First-principles data

| crystal | symmetry | system | method | remark | result |
|---|---|---|---|---|---|
| free-standing 2H-phase WS2 monolayer with one S atom replaced by CH3 | - | - | r2SCAN+rVV10 | the same atoms are lower as another defect; such values missed their lab check | (+1/0) CTL above the VBM 1.06 eV; (+1/0) CTL below the CBM 0.92 eV; (+1/0) transition level referenced to vacuum -4.89 eV; (0/-1) CTL above the VBM 1.91 eV; (0/-1) CTL below the CBM 0.06 eV; (0/-1) transition level referenced to vacuum -4.04 eV |
| Si(111), with one H on each top Si atom | - | etch step (*Si)Ge(OH)3 + HF(g) → *SiH + GeF(OH)3(g) (HF breaking the last Ge-Si back bond), 1.15 nm² cell | HSE06-D3(BJ)//r2SCAN+rVV10 with a ωB97M-V cluster correction | r2SCAN+rVV10 missed its lab check on barriers | reaction barrier measured from the adsorbed initial state 2.24 eV; TS energy relative to isolated reactants 1.70 eV; reverse activation energy relative to the adsorbed products 1.98 eV |
| amorphous In-Ga-Zn oxide (In:Ga:Zn = 4:2:3) | - | H atom (neighbours Zn at 1.61 Å (which has 3 O), Zn at 2.01 Å (4 O); nearest O at 2.33 and 2.59 Å) at interstitial H (charge -1; as H on metal; nearest metals Zn at 1.6 Å, Zn at 2.0 Å, Ga at 2.5 Å, In at 3.2 Å and In at 3.2 Å) | r2SCAN | such values missed their lab check, which had only other elements; a learned potential made the glass; usually not the lowest form at this charge | ²H quadrupolar coupling constant (C_Q) 0.049 MHz; electric-field-gradient (EFG) asymmetry η 0.24 |
| the gas-phase ligand exchange Al(CH3)2Cl + AlI3 → Al(CH3)ClI + Al(CH3)I2 | - | - | collision theory for hard spheres 5 Å across | not checked against measurements; no saddle was found, and the real rate may be far lower | log10 of an upper limit on the rate constant (cm³ molecule⁻¹ s⁻¹) at 100 °C in the high-pressure limit -9.6; log10 of an upper limit on the rate constant (cm³ molecule⁻¹ s⁻¹) at 200 °C in the high-pressure limit -9.5; log10 of an upper limit on the rate constant (cm³ molecule⁻¹ s⁻¹) at 300 °C in the high-pressure limit -9.5; log10 of an upper limit on the rate constant (cm³ molecule⁻¹ s⁻¹) at 400 °C in the high-pressure limit -9.5 |
| Li atom dissolved interstitially in amorphous Sc2O3 | - | q = +1, mean over supercells | RPA on r2SCAN's orbitals | not checked against measurements; a learned potential made the glass; from 1 of 2 cells | E_m − E_m(r2SCAN) for migration 10 Å from the lowest site 0.06 eV |
| OsSi | Pm-3m | chemical (antisite) disorder, S_LRO = 0.75, versus 1 for the ordered crystal and 0 for random site occupancy | PBEsol | run without spin, though such a defect may be magnetic; the lattice partly rebuilt itself on relaxing | electronic density of states at the Fermi energy, N(E_F) 0.26 states/(eV atom); energy per atom relative to the perfect crystal 0.224 eV/atom |
| Al(iPr-amd)(C2H5)2 adsorbed on Al/Ni-terminated NiAl(110) | - | iPr-amd: N,N'-diisopropylacetamidinate | rev-vdW-DF2 | - | ΔZPE of adsorption 0 eV; total net Bader charge summed over the adsorbate atoms -0.10 e; work function shift on adsorption at 1 adsorbate per 1.64 nm² -0.22 eV; harmonic ν_max of the adsorbate 3022 cm⁻¹ |
| reaction MoO2Cl2(g) + H2(g) → Mo(s) + O2(g) + 2 HCl(g) | - | - | r2SCAN+rVV10//rev-vdW-DF2 | this method missed its lab check, putting depositions too far uphill | E_elec(products) − E_elec(reactants) 5.29 eV; reaction free energy at 200 °C with each gas at 1 bar 4.63 eV; reaction free energy at 300 °C with each gas at 1 bar 4.50 eV; reaction free energy at 400 °C with each gas at 1 bar 4.36 eV |
| bare Ru(0001) against SiOCH (modelled by methylated amorphous SiO2 with 2.8 Si-CH3 and 1.4 OH per nm²) | - | initial uptake of tricarbonyl(trimethylenemethane)ruthenium after the inhibitor acetic acid (100 Pa; a layer with a one-molecule gap in each cell wherever it stays, which leaves SiOCH with none), under 10 Pa of precursor | transition-state theory on r2SCAN+rVV10 (no better than guessing on published processes) | this method missed its lab check on sticking probabilities; first steps on ideal surfaces, not a film's selectivity; one patch of a glass that a learned potential made; the limits are for a further step that takes 1 s or no time; the slab may have a lower form; this approach missed its lab check on selectivity; uptake on Ru(0001) is rough; uptake on SiOCH may be too low | lower bound on log10 of the ratio of uptake rates, Ru(0001) to SiOCH, at 250 °C -9.7; lower bound on log10 of the ratio of uptake rates, Ru(0001) to SiOCH, at 350 °C -8.3; upper bound for the uptake rate on Ru(0001) relative to that on SiOCH, as log10, at 250 °C -8.3; upper bound for the uptake rate on Ru(0001) relative to that on SiOCH, as log10, at 350 °C -5.0 |
| pseudomorphic AlAs layer on a GaAs(001) substrate | - | mean line of the regular As atoms inside the GaAs in a stack | r2SCAN ΔSCF on HSE06 geometries | one small model of the interface | As 3d ΔBE, solid (vs. GaAs VBM) minus AsH3 gas (vs. vacuum level) -8.27 eV |
| F_i in a-In-Ga-O (In:Ga = 1:1) | - | site of a twofold-coordinated fluoride anion at charge -1, F–Ga and F–In distances of 1.82 and 2.42 Å respectively, Fermi energy at the conduction band edge, with respect to ½F2 | DD-PBE0 | a learned potential made the glass; not checked against measurements; one site in one model; includes a lasting rearrangement of the glass | formation energy in charge state -1 -3.47 eV |
| Gd-Ta co-doped m-ZrO2 (P21/c), 3.12 cat% Gd and 3.12 cat% Ta | - | zero pressure, one Zr30GdTaO64 SQS | r2SCAN+rVV10 | not checked against measurements | energy referenced to the polar Pca21 structure -30.3 meV per formula unit |
| amorphous indium gallium oxide with an atomic In:Ga ratio of 3:1 | - | O atom (bonded to 2 In and 1 Ga; 3.88 Å from the defect) at interstitial H (charge -1; as a hydroxyl; nearest metals In at 2.6 Å, In at 2.7 Å, In at 2.8 Å, In at 2.9 Å and In at 3.1 Å) | LAK on r2SCAN geometries | such values missed their lab check; a learned potential made the glass; it may ionize in a larger cell; metals trap two of the electrons, and in HSE06 such forms are almost never as stable as charge +1 | ¹⁷O quadrupolar coupling constant C_Q 5.07 MHz |
| the gas-phase reaction AlH(CH3)F → AlF + CH4 | - | - | PBE0-D3(BJ) | the same calculation in ωB97M-V missed its lab check on main-group barriers | activation enthalpy of an individual reaction step at 298 K 324.4 kJ/mol; activation entropy at 298 K and 1 bar (one step) 8 J/(mol K) |
| non-crystalline In–Ga–Zn oxide with [In]:[Ga]:[Zn] = 4:1:1 | - | O atom (bonded to 4 In at 2.09 to 2.26 Å), no defects, quench #3 | r2SCAN with semicore states | such values missed their lab check; a learned potential made the glass | ¹⁷O quadrupolar coupling constant C_Q 2.33 MHz |
| single Au atom on S-deficient freestanding monolayer 1T-HfS2, one S atom removed from the top surface | - | - | HSE06+rVV10 on r2SCAN+rVV10 geometries | the same calculation in r2SCAN+rVV10 missed its lab check | binding energy at the global-minimum site with respect to the free atom, positive if bound 4.51 eV; E_TS (through-sheet penetration, free atom = 0) -0.49 eV; energy of the lowest-energy site referenced to the adatom on the pristine sheet -3.50 eV; transition-state energy for passing through the sheet, relative to an adatom on the pristine sheet 0.52 eV |